- MgSO$_4$ (anhydrous magnesium sulfate) in I4$_1$/amd, tetragonal, (110) slab, film 11.6 angstroms in thickness: r2SCAN electron affinity 2.25 eV
- CdO (cadmium monoxide) in P6$_3$/m, hexagonal, (0001) slab, film 5.6 angstroms in thickness: vdW-DF2 electron affinity 5.16 eV
- Cs$_2$PbCl$_6$ (caesium hexachloroplumbate(IV)) in P$\bar{3}$m1, trigonal, (10$\bar{1}$0) slab, film 12.6 angstroms in thickness: HSE06 electron affinity 4.48 eV
- WSnS3Te in Imm2, (010) surface, 8.7 Å film: MVS electron affinity 4.61 eV
- MnPt$_2$Se$_6$ in C2/m, monoclinic, ultrathin sheet, 2 layers thick: r2SCAN electron affinity 5.04 eV
- ordered Ga$_{0.8}$Al$_{0.2}$As in Cm, monoclinic, (010) slab, film 4.0 angstroms in thickness: r²SCAN+D3(BJ) electron affinity 3.59 eV
- Sn$_2$HfF$_8$, $\mathrm{Ga_{Sn}}$ defect in a sheet, substituted fraction x = 1/8: HSE06 (remark: doubtful) electron affinity 3.20 eV
- TlZnCl$_3$ in C2/m, monoclinic, (001) slab, film 4.9 angstroms in thickness: vdW-DF3-opt1 electron affinity 3.00 eV
- Pt2AuTe3 in P-3m1, (0001) surface, 5.1 Å film: r2SCAN electron affinity 5.10 eV
- Lu$_2$Si$_2$O$_7$ (lutetium disilicate) in P2$_1$/c, monoclinic, (010) slab, film 10.6 angstroms in thickness: r2SCAN electron affinity 2.36 eV
- LiVF6 in C2/m, (100) surface, 11.3 Å film: LAK electron affinity 7.02 eV
- Ga$_2$SeTe$_2$ in Cc, monoclinic, (010) slab, film 7.0 angstroms in thickness: LDA electron affinity 4.04 eV
- Ba2ThAg2Se5 in C2/m, (010) surface, 8.7 Å film: MS1 electron affinity 3.02 eV
- ordered Cd$_{0.4}$Zn$_{0.6}$S$_{0.4}$Se$_{0.6}$ in Imm2, orthorhombic, (100) slab, film 6.0 angstroms in thickness: HISS electron affinity 3.51 eV
- TlCdCrCl$_6$ in P312, trigonal, (11$\bar{2}$0) slab, film 13.0 angstroms in thickness: PBEsol electron affinity 5.44 eV
- Sc$_2$Se$_3$ (scandium sesquiselenide) in P2$_1$/m, monoclinic, (010) slab, film 9.5 angstroms in thickness: mBEEF electron affinity 4.43 eV